First-principles data

PBEsol ΔSCF on HSE06 geometries run on orthorhombic Hf0.5Zr0.5O2(100) on amorphous SiO2, Hf atom (bonded to 6 O at 2.07 to 2.32 Å; 1.9 Å from the defect's centre; 1.4 Å into the orthorhombic Hf0.5Zr0.5O2 from the interface) at an O vacancy (charge 0; 0.4 Å into the orthorhombic Hf0.5Zr0.5O2 from the interface) in a stack (remark: atoms' shifts narrowly missed their lab check; one small model of the interface; the alloy is an ordered stand-in; the frozen core made Hf's shifts 21% too large in test molecules) finished: core-level Hf 4f binding-energy shift (relative to the mean line inside the orthorhombic Hf0.5Zr0.5O2 without the defect) = -0.51 eV, initial-state part of the Hf 4f shift (relative to the mean line inside the orthorhombic Hf0.5Zr0.5O2 without the defect) = -0.12 eV, final-state contribution to the Hf 4f core-level shift relative to the average line inside defect-free orthorhombic Hf0.5Zr0.5O2 = -0.39 eV
HSE06 ΔSCF on r2SCAN geometries run on m-HfO2, O-site N complexed with O-site S (N_{O}–S_{O}), charge -1, on the O site with 3 Hf at 2.04 to 2.14 Å and the O site with 4 Hf at 2.14 to 2.25 Å, atom: Hf with 5 O at 2.10 to 2.22 Å, 1 N at 2.12 Å and 1 S at 2.38 Å, 2.1 Å from the defect (remark: such values missed their lab check, which had only other elements; the frozen core may make Hf's shifts 10 to 20% too large) finished: Hf 4f core-level binding energy shift from the defect-free crystal = -0.84 eV
r2SCAN ΔSCF on HSE06 geometries run on orthorhombic HfO2(100) slab supported on non-crystalline SiO2, Hf atom (bonded to 7 O at 2.03 to 2.24 Å; 6.3 Å into the orthorhombic HfO2 from the interface) in a stack (remark: atoms' shifts narrowly missed their lab check; one small model of the interface; the frozen core made Hf's shifts 21% too large in test molecules) finished: Hf 4f core-level shift (CLS) from the average BE inside the orthorhombic HfO2 layer = 0.07 eV
LAK ΔSCF on r2SCAN geometries run on a-HfO2 between two TiN(001) contacts (5.2 extra O/nm²), Hf atom (bonded to 5 O at 1.89 to 2.12 Å; 3.5 Å from the defect's centre; 3.4 Å into the amorphous HfO2 from the electrode's outer plane) at La on Hf's site (2.9 Å into the amorphous HfO2 from the electrode's outer plane) in a stack (remark: atoms' shifts narrowly missed their lab check; one small model of the interface; the stack has a lower, rebuilt form; includes a wider rearrangement of the stack; atoms move off their sites; the shift's zero is unsure by a few tenths of an eV; the frozen core made Hf's shifts 21% too large in test molecules) finished: Hf 4f XPS chemical shift from the mean binding energy 3–5.5 Å from the metal electrode in defect-free amorphous HfO2 = -0.80 eV